First-principles data

- orthorhombic Dy₂SbSe (space group No. 59), (0 1 0)-oriented surface: r2SCAN (remark: on (010), N next to Dy, H to Dy and Sb) r2SCAN activation energy for dissociation of adsorbed NH₃ 1.58 eV, activation barrier E_a for dissociative adsorption of NH₃(g) calculated with the r2SCAN functional 0.54 eV, energy of the NH₃ dissociation transition state with the r2SCAN functional 0.544 eV
- orthorhombic Ce₃Ag₄Sn₄ (space group No. 71), (1 2 1)-oriented surface: r2SCAN (remark: on (121), N next to Ce, H to Ce and Sn) r2SCAN activation energy for dissociation of adsorbed NH₃ 1.22 eV, activation barrier E_a for dissociative adsorption of NH₃(g) calculated with the r2SCAN functional 0.17 eV, r²SCAN co-adsorption energy of adjacent NH₃ fragments -0.21 eV, energy of the NH₃ dissociation transition state with the r2SCAN functional 0.168 eV
- LaBi (space group Fm-3m), (100) surface: r2SCAN (remark: on (100), N next to La, H to Bi and La) r2SCAN activation energy for dissociation of adsorbed NH₃ 1.65 eV, activation barrier E_a for dissociative adsorption of NH₃(g) calculated with the r2SCAN functional 0.82 eV, r²SCAN co-adsorption energy of adjacent NH₃ fragments 0.73 eV, energy of the NH₃ dissociation transition state with the r2SCAN functional 0.817 eV
- kappa-phase Zr₉Mo₄B, (10-10)-oriented surface: r2SCAN (remark: on the first side of (10−10), next to Zr) r2SCAN activation energy for dissociation of adsorbed NH₃ 0.49 eV, energy of the NH₃ dissociation transition state with the r2SCAN functional -0.618 eV